| compound | symmetry | system | theory | remark | result |
|---|---|---|---|---|---|
| hexagonal Au3Ag2In | No. 187 | neutral In-on-Ag antisite (In_Ag), 24-atom host supercell | r2SCAN+SOC | - | average DOS within approximately ±0.4 eV of the Fermi level 0.280 states/eV per atom |
| V6FeIr | Pm-3 | - | r2SCAN+rVV10 | - | average DOS within approximately ±0.4 eV of the Fermi level 0.703 states/eV per atom |
| rhombohedral Cr2C (dichromium carbide) | No. 166 | P atom occupying a C lattice site (P_C), 25% P substitution | MS-B86bl | - | average DOS within approximately ±0.4 eV of the Fermi level 0.787 states/eV per atom |
| Hf4CuSi | P4/mcc | - | r2SCAN+D3(BJ) | - | average DOS within approximately ±0.4 eV of the Fermi level 0.884 states/eV per atom |
| tetragonal Y2HfN3 | No. 139 | Bi atom occupying an Y lattice site (Bi_Y), site fraction 1/10 | r2SCAN-L | - | average DOS within approximately ±0.4 eV of the Fermi level 0.186 states/eV per atom |
| orthorhombic Sc6Ru5Fe | No. 71 | neutral Sc-on-Ru antisite (Sc_Ru) (site 2 of 3), 24-atom host supercell | DFT (LDA) | - | average DOS within approximately ±0.4 eV of the Fermi level 0.879 states/eV per atom; electron spin polarization in an energy window around E_F -16.32 %; net magnetic moment of the simulation cell (spin only) 0.881 μB; maximum spin magnetic moment on a single atom 0.543 μB |
| tetragonal Pt2Ni2Cu3Ru | No. 107 | - | DFT (r2SCAN) | - | average DOS within approximately ±0.4 eV of the Fermi level 0.968 states/eV per atom; electron spin polarization in an energy window around E_F -49.81 %; maximum spin magnetic moment on a single atom 1.574 μB |
| orthorhombic Hf5Ga2Sb | No. 69 | Sn atom occupying a Sb lattice site (Sn_Sb), site fraction 1/4 | hybrid DFT (HSE06) | - | average DOS within approximately ±0.4 eV of the Fermi level 0.759 states/eV per atom |
| Zr3Zn4Se | I4/mcm | N substituting for Se, 1 in 4 | HISS | - | average DOS within approximately ±0.4 eV of the Fermi level 0.369 states/eV per atom |
| orthorhombic Pt7Cu5 | No. 25 | - | DFT (LDA) | - | average DOS within approximately ±0.4 eV of the Fermi level 0.770 states/eV per atom |
| tetragonal Ni5InTe | No. 123 | - | DFT (r2SCAN) | - | average DOS within approximately ±0.4 eV of the Fermi level 0.591 states/eV per atom |
| HfZr2Se3Te3 | - | Sb atom occupying a Te lattice site (Sb_Te) (site 3 of 3) in a sheet, site fraction 1/9 | vdW-DF3-opt2 | - | average DOS within approximately ±0.4 eV of the Fermi level 0.225 states/eV per atom |
| tetragonal Sr3Sn4Sb | No. 140 | neutral Sr vacancy (V_Sr) (11-fold site), 32-atom host supercell | HSEsol | - | average DOS within approximately ±0.4 eV of the Fermi level 0.338 states/eV per atom |
| hexagonal MnCoGe | P63/mmc | Au substituting for Mn, 1 in 12 | HISS | - | average DOS within approximately ±0.4 eV of the Fermi level 0.271 states/eV per atom; electron spin polarization in an energy window around E_F -6.21 %; net magnetic moment of the simulation cell (spin only) 55.74 μB; maximum spin magnetic moment on a single atom 4.104 μB |
| monoclinic Pd2Cu3Ag2 | No. 8 | - | DFT (r2SCAN) | - | average DOS within approximately ±0.4 eV of the Fermi level 0.281 states/eV per atom; excess enthalpy over a mechanical mixture of C2/m Pd2Ag5 and C2/m Pd2Cu5 62.72 meV/atom |
| orthorhombic Y5Ir2Sb | No. 69 | neutral Sb vacancy (V_Sb), 32-atom host supercell | hybrid DFT (HSE06) | - | average DOS within approximately ±0.4 eV of the Fermi level 0.679 states/eV per atom |
| Nb4N5 | I4/m | - | DFT (PBEsol) | - | average DOS within approximately ±0.4 eV of the Fermi level 0.236 states/eV per atom |
| orthorhombic Pd7SnSb2 | No. 69 | Cd atom occupying a Sb lattice site (Cd_Sb), site fraction 1/6 | r2SCAN+SOC | - | average DOS within approximately ±0.4 eV of the Fermi level 0.324 states/eV per atom |
| monoclinic Hf2Zr2Co2In5 | No. 10 | neutral interstitial Zr (Zr_i), 33-atom host supercell | DFT (r2SCAN) | - | average DOS within approximately ±0.4 eV of the Fermi level 0.510 states/eV per atom |
| PdNiGe | P4/nmm | As substituting for Ni, 1 in 8 | DFT (LDA) | - | average DOS within approximately ±0.4 eV of the Fermi level 0.451 states/eV per atom |
| tetragonal W4C3 | No. 139 | Si atom occupying a C lattice site (Si_C) (site 2 of 2), site fraction 1/15 | DFT (PBEsol) | - | average DOS within approximately ±0.4 eV of the Fermi level 0.420 states/eV per atom |
| triclinic ordered Zr0.75Ti0.25N | No. 2 | neutral Zr vacancy (V_Zr) (site 2 of 2), 32-atom host supercell | hybrid DFT (HSE06) | - | average DOS within approximately ±0.4 eV of the Fermi level 0.239 states/eV per atom |
| Nb4W2Mo3 | P-3m1 | - | DFT (r2SCAN) | doubtful: the average over energy may be far from the value at the Fermi level itself, and can even change the other way | average DOS within approximately ±0.4 eV of the Fermi level 0.558 states/eV per atom |
| rhombohedral Sc4IrCu2Zn | No. 166 | neutral Sc vacancy (V_Sc) (14-fold site), 32-atom host supercell | DFT (r2SCAN) | - | average DOS within approximately ±0.4 eV of the Fermi level 0.630 states/eV per atom |
| tetragonal Ca8Sb5Te | No. 82 | As atom occupying a Sb lattice site (As_Sb) (site 1 of 2), site fraction 1/10 | BEEF-vdW | - | average DOS within approximately ±0.4 eV of the Fermi level 0.487 states/eV per atom |
| tetragonal Ta2WRu9 | No. 123 | neutral Ru vacancy (V_Ru) (site 1 of 4), 48-atom host supercell | r2SCAN+SOC | - | average DOS within approximately ±0.4 eV of the Fermi level 1.014 states/eV per atom |
| rhombohedral Pt2Cu2Al | No. 166 | neutral Cu-on-Al antisite (Cu_Al), 35-atom host supercell | hybrid DFT (HSE06) | - | average DOS within approximately ±0.4 eV of the Fermi level 0.396 states/eV per atom |
| orthorhombic Ag2HgGeS2Te2 | No. 42 | neutral Hg vacancy (V_Hg), 32-atom host supercell | r2SCAN+SOC | - | average DOS within approximately ±0.4 eV of the Fermi level 0.291 states/eV per atom |
| cubic Mo6CoAg | No. 200 | - | DFT (PBEsol) | - | average DOS within approximately ±0.4 eV of the Fermi level 1.032 states/eV per atom; electron spin polarization in an energy window around E_F -11.41 %; maximum spin magnetic moment on a single atom 0.845 μB |
| tetragonal ordered MgGa4.5Al0.5 | No. 123 | neutral Ga vacancy (V_Ga) (site 1 of 4), 24-atom host supercell | DFT (r2SCAN) | - | average DOS within approximately ±0.4 eV of the Fermi level 0.359 states/eV per atom |
| monoclinic In5NAsPSb2 | No. 6 | - | TM | - | average DOS within approximately ±0.4 eV of the Fermi level 0.118 states/eV per atom |
| Ti2CGe MAX phase | No. 194 | - | DFT (PBEsol) | - | average DOS within approximately ±0.4 eV of the Fermi level 0.407 states/eV per atom |